Computed values

Calculations on InNi<sub>2</sub>Lu<sub>2</sub> (Cmmm) (with lattice parameters ordered a < b) with RPBE (remark: not checked against measurements) yield a squared Drude plasma energy (along a) of 26.8 eV², a squared Drude plasma energy (along b) of 8.83 eV² and a squared Drude plasma energy (along c) of 25.2 eV².